Computed values

1. Mo$_{4}$SSe$_{7}$ (space group P3m1, no. 156), V$_{Mo}$[0] (site 3 of 4), 36-atom cell, chemical potentials of the pure elements: r2SCAN+D3(BJ) defect formation enthalpy ΔH$_{f}$ 5.72 eV